Calculated properties

## cubic CdTe(100) grown on cubic KBr(100)
r²SCAN+rVV10 results
W_sep: 0.31 J m⁻²
shortest nearest-neighbor distance across the interface: 2.96 Å
interface dipole potential: 1.32 eV

## cubic ZrN(100) grown on orthorhombic AlO2H(100)
r²SCAN+rVV10 results
remark: this method failed a lab check: work of separation
W_sep: 0.63 J m⁻²

## cubic PbS(100) grown on cubic CrN(100)
r²SCAN+rVV10 results
W_sep: 1.01 J m⁻²
shortest nearest-neighbor distance across the interface: 2.70 Å
interface dipole potential: -0.61 eV

## CuPd(110) on B-ended VB2(0001) (aluminium diboride structure)
r²SCAN+rVV10 results
W_sep: 3.78 J m⁻²
effective work of adhesion min(W_sep, 2γ_metal): 3.78 J m⁻²
equilibrium contact angle: 20 deg
interfacial separation: 1.86 Å

## tetragonal TiAl(110) grown on cubic RhSi(110)
r²SCAN+rVV10 results
W_sep: 2.97 J m⁻²
shortest nearest-neighbor distance across the interface: 2.39 Å
Φ(film) − Φ(substrate): -0.90 eV

## Ir(001)–NiGe(011) (MnP type) interface
r²SCAN+rVV10 results
remark: this method failed its lab check
W_sep: 3.84 J m⁻²
effective work of adhesion min(W_sep, 2γ_metal): 3.84 J m⁻²
equilibrium contact angle: 85 deg

## Cu(001) on ZnO(11−20) (wurtzite structure)
r²SCAN+rVV10 results
remark: this method failed a lab check: a work of adhesion's change between two substrates
W_sep: 1.51 J m⁻²
effective work of adhesion min(W_sep, 2γ_metal): 1.51 J m⁻²
equilibrium contact angle: 105 deg

## tetragonal Cu2ZnGeSe4(001) grown on tetragonal LaCuOS(001)
r²SCAN+rVV10 results
W_sep: 1.41 J m⁻²
shortest nearest-neighbor distance across the interface: 2.22 Å
interface dipole potential: 0.23 eV